DFT results

| crystal | space group | method | remark | result |
|---|---|---|---|---|
| trigonal NbP2Sb2Ti3 | No. 156 | TASK | - | density of states within about 0.2 eV of the Fermi energy 0.386 states/eV per atom |
| monoclinic B2BaCaO6Sr | No. 8 | r²SCAN | - | lowest zone-center optical phonon frequency (negative if imaginary) 87.57 cm-1; orientationally averaged electronic relative permittivity ε_r,∞ 3.126; mean long-wavelength refractive index 1.768 |
| tetragonal GaHO3Sr2 | No. 107 | DFT-LDA | - | orientationally averaged electronic relative permittivity ε_r,∞ 4.175; mean long-wavelength refractive index 2.043; n_e − n_o -0.001 |
| tetragonal O8Rb3Ta | No. 121 | PET-OMAD-S (machine-learned potential) | - | incompressibility 33 GPa |
| monoclinic C4NbTaV2 | No. 10 | r²SCAN | - | density of states within about 0.2 eV of the Fermi energy 0.405 states/eV per atom |
| tetragonal CoSi2VZr | No. 119 | r2SCAN+rVV10 | - | magnetic moment per atom 0.52 μ_B/atom |
| monoclinic Ag2Al2SSe3 | No. 5 | GGA-PBEsol | - | average electron effective mass 0.14 m0 |
| orthorhombic FeSeTe | No. 31 | DFT-LDA | doubtful: it includes the strain energy of another functional's geometry | E_form -0.39 eV per atom |